## wurtzite AlN, complex formed by a S atom occupying a N lattice site and a Ti atom occupying an Al lattice site, charge 0, spin 1, about C3v symmetry, nucleus: Al with 4 N at 1.84 to 1.91 Å, 3.19 Å from the atom with the most spin, mean of 6 alike
DD-PBE0 on HSE06 geometries results
remark: the isotropic part lacks core polarization
²⁷Al isotropic hyperfine coupling constant: 2.50 MHz
²⁷Al dipolar hyperfine coupling b (A_∥ = a_iso + 2b): 0.49 MHz